Calculations on one Sr atom on an ideal, vacancy-free GaSe ML membrane (freestanding) with rev-vdW-DF2 on r²SCAN+rVV10 geometries (remark: the same calculation in r2SCAN+rVV10 missed its lab check) yield a binding energy (at its deepest site, against the free atom, positive if bound) of 1.44 eV and an energy relative to the free atom (at the transition state for passing through) of 0.58 eV. Calculations on the reaction Sc(N(CH3)2)3* → Sc(CH3NCH2)(N(CH3)2)2* + H* on Al/Sc-terminated Al3Sc(111) precovered with 10.3 H per nm² (A = 2.03 nm²) with harmonic transition-state theory on RPBE//rev-vdW-DF2 (remark: the surface itself rearranges; may be too fast, as any rise to the separated fragments isn't counted) yield a log10 of the forward rate constant in s⁻¹ (200 °C) of -0.3, a log10 of the forward rate constant in s⁻¹ (300 °C) of 2.0 and a log10 of the forward rate constant in s⁻¹ (400 °C) of 3.6. Calculations on a Ga atom (bonded to 4 O; 3.84 Å from the defect) at interstitial H (charge +1; as a hydroxyl; nearest metals Ga at 2.4 Å, Zn at 2.6 Å, Ga at 3.2 Å, Zn at 3.4 Å and Zn at 3.6 Å) in non-crystalline Ga-Zn oxide of metal composition Ga:Zn = 1:1 with r²SCAN (remark: such values missed their lab check; a learned potential made the glass; includes a lasting rearrangement of the glass; the sign means little, as η is near 1) yield a quadrupole coupling C_Q of ⁷¹Ga of 5.6 MHz and a field-gradient asymmetry η of 0.90. Calculations on a Zn atom (bonded to 4 O; 3.58 Å from the defect) at an O vacancy holding one H (charge +1; as H on metal; the missing O was bonded to 1 In, 1 Ga and 1 Zn; nearest metals Ga at 1.9 Å, In at 2.1 Å, Zn at 2.2 Å, Ga at 3.5 Å and Zn at 3.6 Å) in a-In–Ga–Zn–O with cation ratio In:Ga:Zn = 1:4:1 with r²SCAN (remark: such values missed their lab check; a learned potential made the glass; the sign means little, as η is near 1) yield a quadrupole coupling C_Q of ⁶⁷Zn of -21.8 MHz and a field-gradient asymmetry η of 0.94. With r²SCAN, we obtain for an O vacancy (charge +2) in a-In–Ga–Zn–O with cation ratio In:Ga:Zn = 5:1:3 (remark: not checked against measurements; a learned potential made the glass; with the core hole its sign may differ; some sites aren't minima in HSE06; some sites include a lasting rearrangement of the glass) a scatter (1σ) of the initial-state O 1s binding-energy shift (among 27 sites, each averaged over the O within 4 Å of the defect, relative to the same atoms without it) of 0.15 eV. With DD-PBE0 on r²SCAN geometries, we obtain for an added K atom in a-ZnSnO3 (charge state +1, E_F at midgap, averaged over the lowest-energy site of each cell) (remark: not checked against measurements; a learned potential made the glass) a solution energy (against a free K atom) of -2.94 eV. Calculations on an O atom (bonded to 4 Zn; 3.22 Å from the defect) at interstitial H (charge -1; as a hydroxyl; nearest metals Zn at 2.4 Å, Ga at 2.4 Å, Zn at 2.5 Å, Zn at 2.6 Å and Ga at 2.6 Å) in a-In–Ga–Zn–O with cation ratio In:Ga:Zn = 1:3:6 with HSE06 on r²SCAN geometries (remark: such values missed their lab check; a learned potential made the glass; metals trap two of the electrons, and in HSE06 such forms are almost never as stable as charge +1; includes a lasting rearrangement of the glass; the sign means little, as η is near 1) yield a quadrupole coupling C_Q of ¹⁷O of -2.39 MHz. Calculations on Zr on W's site next to a vacancy of W in W (Im-3m) (in the lowest form on its migration path) with PBEsol (remark: this method missed its lab check) yield a relaxation volume of -1.4 Å³. Calculations on an O atom (bonded to 3 Ga at 1.82 to 1.95 Å) in non-crystalline In-Ga oxide of metal composition In:Ga = 1:2 (defect-free quenched configuration #7) with r²SCAN with semicore states (remark: such values missed their lab check; a learned potential made the glass) yield a quadrupole coupling C_Q of ¹⁷O of 5.45 MHz. With RPBE ΔSCF on r²SCAN+rVV10 geometries, we obtain for a Si atom (in SiH; bonded to H, and to 3 Co of the surface) of the adsorbed product of the step SiH2* → SiH* + H* (earlier: SiH4 dissociates at its bond to H, then the fragment gives H to the face) on adsorbate-free Co (0001) facet (θ = 1.19 nm⁻²) (remark: not checked against measurements; the product may have lower forms) a core-level Si 2p3/2 binding-energy shift (relative to Si bonded to 4 H in gaseous SiH4, after adding the adsorbate-free surface's work function) of -3.18 eV. With HSE06, we obtain for C replacing O (C_O) in tetragonal barium titanate (P4mm, no. 99) (Wyckoff position 2c, 2-fold coordinated by Ti, mean distance 1.99 Å, elemental reservoirs) (remark: the perfect host is probably unstable at 0 K; not checked against measurements) a formation energy with Fermi level at valence band top (charge +4) of -2.27 eV and a formation energy with Fermi level at valence band top (charge -2) of 13.25 eV. With r²SCAN, we obtain for a Ga vacancy near the interface of SiO2 on the polar faces of Al0.25Ga0.75N (3.9 Å into the Al0.25Ga0.75N from interface 2 (N-face (000-1) Al0.25Ga0.75N against SiO2), site bonded to 4 N) (remark: one site in one model; the defect moves or rebonds away from this site; not converged with the cell's size; the same calculation in HSE06 missed its lab check) a transition level above valence band of Al0.25Ga0.75N (+3/+2) of 0.54 eV. With optB88-vdW//rev-vdW-DF2, we obtain for SiBrN(CH3)2* dissociation to N(CH3)2* and SiBr* on the Si termination of ZrSi2(021) (c < a < b setting) (remark: not checked against measurements) a reaction energy (each species adsorbed separately) of -0.67 eV. Calculations on polar orthorhombic (Pca21) HfO2 with Ti on 12.5% of the cation sites ((001) film at -2% biaxial strain, one quasi-random Hf28Ti4O64 cell, uniform polarization reversal with oxygen crossing the cation planes, through Pbcm) with LDA (remark: the same calculation in r2SCAN+rVV10 missed its lab check; real films switch at far lower fields) yield an intrinsic coercive field from the path's steepest slope (forward) of 17.9 MV/cm and an intrinsic coercive field from the path's steepest slope (backward) of 16.8 MV/cm. Calculations on a C atom (in C6H18N3Zr; bonded to 3 H and N; one of 6 alike) of the adsorbed product of the step O-H* + Zr(NMe2)4 → O-Zr(NMe2)3* + HNMe2 on hydroxyl-covered hexagonal La2O3(0001) bearing 10.0 OH groups per square nanometer (θ = 0.83 nm⁻²) with r²SCAN ΔSCF on r²SCAN+rVV10 geometries (remark: not checked against measurements; one of several forms of this termination; the surface is metastable, as it has a lower form; the product may have lower forms; a little less sure, as it converged slowly) yield a core-level C 1s binding-energy shift (relative to C bonded to 3 H and N in gaseous Zr(NMe2)4, a mean over 8 such atoms) of -1.93 eV and a final-state (screening) part of the C 1s shift (relative to C bonded to 3 H and N in gaseous Zr(NMe2)4, a mean over 8 such atoms) of -0.98 eV. Calculations on the reaction Ru(PhEt)* → Ru(cyclo[C(CH2CH2)CHCHCHCHCH])* + H* on Ru(10-15) precovered with 13.3 O per nm² (1.35 nm² cell, PhEt: ethylbenzene) with RPBE//rev-vdW-DF2 (remark: the surface itself rearranges; the search may have missed a lower arrangement of the layer) yield an activation barrier from the adsorbed reactant of 2.62 eV.